Within r²SCAN+D3(BJ), Hf2TiSe4S2 (No. 12) is found to have a volume of 23.3 Å³/atom.
Zr4SiC2Sb (No. 187) was studied in hybrid DFT (HSE06), where its formation energy equals -0.90 eV/atom.
Within rMGGAC, Li2YSbTe4 (No. 10) is found to have a hole mass (harmonic mean over directions) of 0.253 m_e.
LaYPd2 (No. 225) (on the lattice of LaYAg2) was studied in r²SCAN+SOC, where its density of states within about 0.2 eV of the Fermi level equals 0.683 states/eV per atom and its mean Fermi velocity equals 5.771 10⁵ m/s.
BaAu2TiTe4 (No. 23) was studied in hybrid DFT (HSE06) (remark: without LO-TO splitting), where its highest zone-center phonon frequency equals 286 cm-1.
Within r²SCAN+rVV10, IrPdO2 (No. 166) is found to have a formation energy of -0.52 eV/atom.
Within DFT-PBEsol, Nb3TiCN3 (No. 99) is found to have a bulk modulus of 320 GPa.
HfTiNiSi3 (No. 38) was studied in DFT (r2SCAN), where its volume equals 14.8 Å³/atom.
Within DFT-PBEsol, Li2SnF6 (P-31m) is found to have a lowest optical phonon at the zone centre (negative if imaginary) of 166.3 cm⁻¹, a mean lattice thermal conductivity at 300 K of 3.625 W/(m K), a lattice thermal conductivity along the c axis at 300 K of 4.480 W/(m K) and a mean lattice thermal conductivity at 300 K with a single isotope of each element of 3.638 W/(m K).
Within DFT (r2SCAN), Sr3PbSe4 (No. 123) (+0.5% biaxial strain in the (001) plane) is found to have a strain normal to the (001) plane of -0.142 %.
Ti3VSi2 (No. 65) was studied in SCAN, where its density of states within about 0.2 eV of the Fermi level equals 0.714 states/eV per atom.
Within DFT (r2SCAN), SrCdSbH (No. 156) is found to have a hole mass (harmonic mean over directions) of 0.254 m_e.
Within PET-OMat-S (machine-learned potential), PtPdNi2 (No. 65) is found to have a volume of 13.2 Å³/atom.
Within DFT-PBEsol, Al5P2AsN2 (No. 119) (at 3 GPa) (remark: doubtful: two programs disagree under PBEsol) is found to have a birefringence (extraordinary less ordinary index) of 0.068.
Co2NiAl2 (No. 160) was studied in DFT (r2SCAN), where its lattice constant a equals 3.988 Å, its lattice constant c equals 12.68 Å, its density equals 6.576 g/cm³ and its mean distance to the nearest neighbour equals 2.435 Å.
Within SevenNet-0 (machine-learned potential), Cr2CSn (No. 194) is found to have an elastic constant C44 of 45.23 GPa, a Poisson's ratio (Hill average) of 0.380, a longitudinal speed of sound in a polycrystal of 5.257 km/s, a transverse speed of sound in a polycrystal of 2.312 km/s and an elastic Debye temperature of 333.0 K.
Rb2HfCl6 (No. 164) was studied in DFT (LDA) (remark: doubtful), where its mean electron effective mass equals 1.82 m_e.
InAl3AsP3 (Amm2) was studied in DFT (r2SCAN) (remark: without LO-TO splitting), where its highest zone-center phonon frequency equals 416 cm-1.
Pb3MgS4 (No. 38) was studied in hybrid DFT (HSE06), where its theoretical band gap equals 1.28 eV.
IrPtNiSi3 (No. 160) was studied in DFT-PBEsol, where its density of states within about 0.2 eV of the Fermi level equals 0.518 states/eV per atom, its shear modulus (Hill average) equals 28.94 GPa, its Young's modulus (Hill average) equals 81.83 GPa, its elastic constant C11 equals 192.5 GPa, its elastic constant C12 equals 151.3 GPa and its elastic constant C13 equals 126.9 GPa.
Cu2InAlTe4 (No. 82) was studied in PET-MAD-S 1.6+D3(BJ) (machine-learned potential), where its elastic constant C44 equals 29.99 GPa, its Poisson's ratio (Hill average) equals 0.327, its longitudinal speed of sound in a polycrystal equals 3.724 km/s, its transverse speed of sound in a polycrystal equals 1.887 km/s and its elastic Debye temperature equals 206.7 K.
Within MACE-MPA-0 (machine-learned potential), Sr2Li2CoO2S2 (I4/mmm) (-0.75% uniaxial strain along [001]) (remark: doubtful: it relaxed to a cell whose proportions differ from the given one's by over 8%; without LO-TO splitting) is found to have a highest zone-center phonon frequency of 491 cm-1.
Within DFT (LDA), SrPdH6 (No. 166) (-0.75% uniaxial strain along [0001]) is found to have a mean electronic relative permittivity of 5.623, a long-wavelength refractive index (mean over directions) of 2.371 and a birefringence (extraordinary less ordinary index) of 0.090.
Co8AgPd (C2/m) was studied in EAM (force field), where its bulk modulus equals 168 GPa.
Ba2Pb2As2O (No. 139) (on the lattice of Ba2Ca2As2O) was studied in DFT (LDA), where its theoretical band gap equals 0.00 eV.
TaNbCSe2 (No. 12) was studied in r²SCAN+D3(BJ), where its lowest optical phonon at the zone centre (negative if imaginary) equals 100.6 cm⁻¹.
Within r²SCAN+D3(BJ), VNIBr3 (No. 2) (remark: doubtful: it relaxed to a cell whose proportions differ from the given one's by over 8%) is found to have a theoretical smallest direct gap of 1.239 eV.
Within DFT (r2SCAN), LuZrN2 (No. 166) is found to have a density of 9.740 g/cm³, a mean distance to the nearest neighbour of 2.310 Å, a lattice constant a of 3.278 Å, a lattice constant c of 16.17 Å and a mean distance from the Lu site to its 6 nearest neighbours of 2.351 Å.
Within r²SCAN+D3(BJ), montroydite (HgO) (No. 62) is found to have a lowest optical phonon at the zone centre (negative if imaginary) of 36.28 cm⁻¹.
Sc2Pd3In2 (No. 166) was studied in DFT (r2SCAN), where its formation energy equals -0.80 eV/atom.
Within PET-OMAD-S (machine-learned potential), BaPtInSn2 (Imm2) (+1.6% biaxial strain in the (001) plane) is found to have an energy relative to the unstrained cell of 2.930 meV/atom and a mean in-plane stress, positive in tension of 1.128 GPa.
Within DFT (LDA), PdAuZn (No. 107) (+2.25% biaxial strain in the (001) plane) is found to have a volume of 14.6 Å³/atom.